Simulation summary

[DFT (PBEsol)] AlSiGeNbO8 (space group I-4m2): mh* (harmonic average over directions) = 2.384 m_e